We ran r²SCAN and r²SCAN+rVV10 on Se₂O₂F₂ (C2, no. 5) and found that its electronic dielectric constant is 4.05, its ε_ionic is 4.90, its real part of the refractive index is 2.01, its optical anisotropy Δn is 0.442, its normal-incidence reflectivity from ε∞ is 0.113 and its electronic polarizability αe is 11.3 Å³ per formula unit.
We ran r²SCAN and r²SCAN+rVV10 on Sr₆N₂Te₃ (I4/mmm, no. 139) and found that its electronic dielectric constant is 5.79, its ε_ionic is 9.29, its real part of the refractive index is 2.41, its optical anisotropy Δn is 0.075, its normal-incidence reflectivity from ε∞ is 0.170 and its electronic polarizability αe is 49.2 Å³ per formula unit.
We ran DFT-r2SCAN on Bi6TeO12 (R-3) and found that its electronic dielectric constant is 5.47, its ε_ionic is 20.4, its real part of the refractive index is 2.34, its optical anisotropy Δn is 0.124, its normal-incidence reflectivity from ε∞ is 0.161 and its electronic polarizability αe is 42.5 Å³ per formula unit.
When InGa₃Sb₄ (P-43m, no. 215) is calculated with DFT-HSE06, the electronic dielectric constant is 14.3, the real part of the refractive index is 3.78, the optical anisotropy Δn is 0.000, the normal-incidence reflectivity from ε∞ is 0.338 and the electronic polarizability αe is 46.7 Å³ per formula unit.
We ran DFT-r2SCAN on NdTa₃O₉ (P2₁/m, no. 11) (remark: has imaginary modes) and found that its electronic dielectric constant is 4.86, its real part of the refractive index is 2.20, its optical anisotropy Δn is 0.131, its normal-incidence reflectivity from ε∞ is 0.141, its electronic polarizability αe is 22.5 Å³ per formula unit and its highest polar LO phonon frequency is 941 cm⁻¹.
We ran DFT-r2SCAN on KPO2F2 (Pnma) and found that its electronic dielectric constant is 2.02, its ε_ionic is 3.03, its real part of the refractive index is 1.42, its optical anisotropy Δn is 0.035, its normal-incidence reflectivity from ε∞ is 0.030 and its electronic polarizability αe is 5.59 Å³ per formula unit.
When WO3 (P63/mcm) is calculated with DFT-r2SCAN (remark: has imaginary modes), the electronic dielectric constant is 5.04, the real part of the refractive index is 2.24, the optical anisotropy Δn is 0.288, the normal-incidence reflectivity from ε∞ is 0.147, the electronic polarizability αe is 8.23 Å³ per formula unit and the highest polar LO phonon frequency is 1057 cm⁻¹. When WO3 (P21/c) is measured, the electronic permittivity is 5 (300 K), the refractive index is 2.5 (single crystal, 298 K, mean of principal indices, modified Chaulnes method) and the size of the birefringence is 0.42 (single crystal, 298 K, maximum birefringence, modified Chaulnes method).
We ran r²SCAN and r²SCAN+rVV10 on Cs₂HgO₂ (I4/mmm, no. 139) and found that its electronic dielectric constant is 3.18, its ε_ionic is 4.14, its real part of the refractive index is 1.78, its optical anisotropy Δn is 0.231, its normal-incidence reflectivity from ε∞ is 0.079 and its electronic polarizability αe is 13.8 Å³ per formula unit.
We ran r²SCAN+rVV10 and PBEsol+U on Mn₂Ga₂S₅ (P-3m1, no. 164) and found that its electronic dielectric constant is 6.78, its ε_ionic is 5.14, its real part of the refractive index is 2.60, its optical anisotropy Δn is 0.087, its normal-incidence reflectivity from ε∞ is 0.198 and its electronic polarizability αe is 27.9 Å³ per formula unit.
When Mg₄CdTe₅ (P3m1, no. 156) is calculated with DFT-HSE06, the electronic dielectric constant is 5.30, the real part of the refractive index is 2.30, the optical anisotropy Δn is 0.022, the normal-incidence reflectivity from ε∞ is 0.155 and the electronic polarizability αe is 47.3 Å³ per formula unit.
When YWN3 (C2/c) is calculated with DFT-r2SCAN, the electronic dielectric constant is 6.47, the ε_ionic is 8.45, the real part of the refractive index is 2.54, the optical anisotropy Δn is 0.168, the normal-incidence reflectivity from ε∞ is 0.190 and the electronic polarizability αe is 11.7 Å³ per formula unit.
When Sr₂MgH₆ (P-3m1, no. 164) is calculated with DFT-r2SCAN (remark: has imaginary modes), the electronic dielectric constant is 4.26, the real part of the refractive index is 2.07, the optical anisotropy Δn is 0.017, the normal-incidence reflectivity from ε∞ is 0.121, the electronic polarizability αe is 13.5 Å³ per formula unit and the highest polar LO phonon frequency is 1255 cm⁻¹.
We ran DFT-r2SCAN on MgIn2F8 (C2/m) and found that its electronic dielectric constant is 2.29, its ε_ionic is 4.52, its real part of the refractive index is 1.51, its optical anisotropy Δn is 0.049, its normal-incidence reflectivity from ε∞ is 0.042 and its electronic polarizability αe is 9.75 Å³ per formula unit.
We ran DFT-HSE06 on TeSe₂ (C2/m, no. 12) and found that its electronic dielectric constant is 11.5, its real part of the refractive index is 3.39, its optical anisotropy Δn is 1.767, its normal-incidence reflectivity from ε∞ is 0.296 and its electronic polarizability αe is 17.9 Å³ per formula unit.
We ran DFT-HSE06 on Li₂SeO₄ (R-3, no. 148) and found that its electronic dielectric constant is 2.38, its real part of the refractive index is 1.54, its optical anisotropy Δn is 0.008, its normal-incidence reflectivity from ε∞ is 0.046 and its electronic polarizability αe is 6.56 Å³ per formula unit.
We ran r²SCAN and r²SCAN+rVV10 on Sn₂Te₅ (C2/m, no. 12) and found that its electronic dielectric constant is 21.7, its ε_ionic is 35.0, its real part of the refractive index is 4.66, its optical anisotropy Δn is 1.945, its normal-incidence reflectivity from ε∞ is 0.418 and its electronic polarizability αe is 51.1 Å³ per formula unit.
When K₂NaCuF₆ (Fm-3m, no. 225) is calculated with DFT-HSE06, the electronic dielectric constant is 2.26, the real part of the refractive index is 1.50, the optical anisotropy Δn is 0.000, the normal-incidence reflectivity from ε∞ is 0.041 and the electronic polarizability αe is 9.71 Å³ per formula unit.
When Ag2ZnIn2S5 (Cm) is calculated with DFT-r2SCAN, the electronic dielectric constant is 6.49, the ε_ionic is 3.24, the real part of the refractive index is 2.55, the optical anisotropy Δn is 0.029, the normal-incidence reflectivity from ε∞ is 0.190 and the electronic polarizability αe is 36.2 Å³ per formula unit.
We ran r²SCAN+U and HSE06 on ZnCrSF5 (P1) and found that its electronic dielectric constant is 2.40, its ε_ionic is 2.75, its real part of the refractive index is 1.55, its optical anisotropy Δn is 0.135, its normal-incidence reflectivity from ε∞ is 0.046 and its electronic polarizability αe is 9.80 Å³ per formula unit.
When YAgOTe (P4/nmm) is calculated with DFT-r2SCAN, the electronic dielectric constant is 7.69, the ε_ionic is 12.4, the real part of the refractive index is 2.77, the optical anisotropy Δn is 0.070, the normal-incidence reflectivity from ε∞ is 0.221 and the electronic polarizability αe is 13.5 Å³ per formula unit.
We ran DFT-HSE06 on LaCu₂AlS₄ (I222, no. 23) and found that its electronic dielectric constant is 6.79, its real part of the refractive index is 2.61, its optical anisotropy Δn is 0.114, its normal-incidence reflectivity from ε∞ is 0.198 and its electronic polarizability αe is 24.7 Å³ per formula unit.
When SrCu₂SiS₄ (I222, no. 23) is calculated with DFT-r2SCAN (remark: has imaginary modes), the electronic dielectric constant is 6.07, the real part of the refractive index is 2.46, the optical anisotropy Δn is 0.154, the normal-incidence reflectivity from ε∞ is 0.179, the electronic polarizability αe is 24.3 Å³ per formula unit and the highest polar LO phonon frequency is 534 cm⁻¹.
When ZnBeTe₂ (Pmc2₁, no. 26) is calculated with r²SCAN and r²SCAN+rVV10, the electronic dielectric constant is 7.28, the ε_ionic is 1.86, the real part of the refractive index is 2.70, the optical anisotropy Δn is 0.047, the normal-incidence reflectivity from ε∞ is 0.211 and the electronic polarizability αe is 16.3 Å³ per formula unit.
When C₉H₁₁MnN₉O₂ (C2/c, no. 15) is calculated with r²SCAN+rVV10 and HSE06, the electronic dielectric constant is 3.00, the ε_ionic is 1.20, the real part of the refractive index is 1.73, the optical anisotropy Δn is 0.419, the normal-incidence reflectivity from ε∞ is 0.072 and the electronic polarizability αe is 29.3 Å³ per formula unit.